When the triclinic CuClI (100) surface (P-1) (t<sub>film</sub> = 8.1 Å) is calculated with HISS, the electronic DOS in a window of about ±0.2 eV centered on the Fermi energy is 0.727 states/eV per atom. We ran PBEsol on hexagonal Au<sub>3</sub>Cu<sub>2</sub>Zn<sub>3</sub> (P-62m) and found that its electronic DOS in a window of about ±0.2 eV centered on the Fermi energy is 0.276 states/eV per atom.